First-principles data

Si monovacancy near the interface between HfSiO<sub>4</sub> and Si(001), 1.8 Å deep on the Si side of interface 1, upper Si(001)/HfSiO<sub>4</sub>, 4-fold Si-bonded site, Fermi level at the valence-band maximum of Si, relative to Si / DFT (r2SCAN) (remark: one site in one model; the defect moves or rebonds away from this site; not converged with the cell's size; not checked against measurements) / E<sub>form</sub>(q = -2): 4.00 eV
ordered InAs<sub>0.25</sub>P<sub>0.75</sub> in P-43m, tellurium atom occupying a phosphorus lattice site (TeP), chemically ordered alloy / DD-RSH-CAM / Te–In nearest-neighbour bond length for charge +1: 2.84 Å / off-center displacement of Te (charge state +1): 0.01 Å
amorphous In-Ga-Zn oxide (In:Ga:Zn = 1:3:2), O atom (bonded to 2 Ga and 1 Zn; 2.93 Å from the defect) at an O vacancy holding one H (charge -1; as H on metal; the missing O was bonded to 2 Ga and 1 Zn; nearest metals Ga at 1.5 Å, Ga at 1.6 Å, Zn at 2.0 Å, Ga at 3.5 Å and Zn at 3.5 Å) / HSE06 on r2SCAN geometries (remark: such values missed their lab check; a learned potential made the glass; metals trap two of the electrons, and in HSE06 such forms are almost never as stable as charge +1) / ¹⁷O C_Q: 5.28 MHz
isolated W adatom on Cu(100) with 25% Ta in the top layer / r2SCAN+rVV10 (remark: not checked against measurements; a lower site may have been missed; the adatom is metastable, as it's lower once it enters or rearranges the surface; it may sink or react before it hops; the adatom is partly embedded, or the surface buckles under it; the added element's arrangement is assumed) / energy barrier for the exchange mechanism with a surface atom: 0.152 eV
bare Ta(110), C atom (in CO; bonded to O, and to 4 Ta of the surface) of the adsorbed product of the step Mo(CO)6 → Mo(CO)5* + CO*, coverage 0.81 per nm² / PBEsol ΔSCF on r2SCAN+rVV10 geometries (remark: its lab check passed, but had no case like this; the product may have lower forms) / C 1s core-level binding energy relative to E<sub>F</sub> (calibrated against one experimental peak): 284.37 eV
ligand-exchange pathway from GeH<sub>4</sub> + Al(CH<sub>3</sub>)<sub>2</sub>Cl to GeH<sub>3</sub>Cl + AlH(CH<sub>3</sub>)<sub>2</sub> in the gas phase / ωB97X-D3(BJ) / ΔS‡ (298 K, 1 bar, singlet path, vs. separated reactants): -147.9 J/(mol K) / ZPVE term in the enthalpy barrier for the singlet channel with respect to infinitely separated reactants: 5.5 kJ/mol
the reaction NH2* → NH* + H* on Si-terminated HfSi(210) (axes b < c < a) / harmonic transition-state theory on optB88-vdW//rev-vdW-DF2 (remark: the same calculation in rev-vdW-DF2 missed its lab check on barriers) / decadic logarithm of the forward rate coefficient in s⁻¹ at 200 °C: 3.5 / decadic logarithm of the forward rate coefficient in s⁻¹ at 300 °C: 5.1 / decadic logarithm of the forward rate coefficient in s⁻¹ at 400 °C: 6.3 / log10 k<sub>b</sub> (s⁻¹ per site, unit coverages) at 300 °C: -0.2
MFM capacitor at V = 0 (film: Pca21 Hf<sub>0.5</sub>Zr<sub>0.5</sub>O<sub>2</sub> (001), both electrodes: Mo (110)), 8 cation planes thick, ordered alloy, bcc Mo strained to fit the film, abrupt single-domain model, polarization counted from cubic fluorite, with Zn in place of all the outermost cations and 1 O removed for each outermost cation at its top interface / LDA on r2SCAN+rVV10 geometries (remark: not checked against measurements; such voltages were far off in lab checks, mostly with the wrong sign) / built-in potential at zero displacement field (top minus bottom electron barrier): 0.58 V
LaCl<sub>3</sub> bulk in P63/m, etch reaction LaCl3(s) + PEt3(g) → LaCl3(PEt3)(g) / HSE06-D3(BJ)//r2SCAN+rVV10 (remark: only r2SCAN+rVV10 has a lab check's verdict) / overall reaction energy, normalised to the number of atoms removed: 2.20 eV
wurtzite GaN in P63mc, Mn on Ga's site next to Sc on Ga's site, charge 0, spin 2, about Cs symmetry, nucleus: Ga with 4 N at 1.94 to 1.95 Å, 3.28 Å from the atom with the most spin, mean of 2 alike / PBEsol on HSE06 geometries / ⁶⁹Ga quadrupole coupling constant: 4.83 MHz / integrated spin magnetization in the atom's Voronoi volume: 0.010 electrons
pristine Mo(110), band of the antisymmetric deformation of CH3 bonded to C (4 modes per cell) at the reacting site after the step Ru(dmbd)(CO)3 → Ru(dmbd)(CO)2* + CO* (dmbd = 2,3-dimethylbutadiene), in-plane cell area of 1.1 nm² / rev-vdW-DF2 (remark: not checked against measurements; the product may have lower forms) / out-of-plane IR intensity per cell: 8.4 km/mol
SiH<sub>3</sub>Cl* → SiH<sub>2</sub>Cl* + H* on Co/Si-terminated CoSi(100) with 3.4 preadsorbed CO per nm², in-plane cell area 1.17 nm² / r2SCAN+rVV10//rev-vdW-DF2 (remark: the same calculation in rev-vdW-DF2 missed its lab check on clean surfaces' barriers; the slab's lower magnetic state isn't used; the clean surface's value is doubtful) / transition-state destabilization relative to the clean surface, both energies referenced to the gas (positive = less stable): -0.13 eV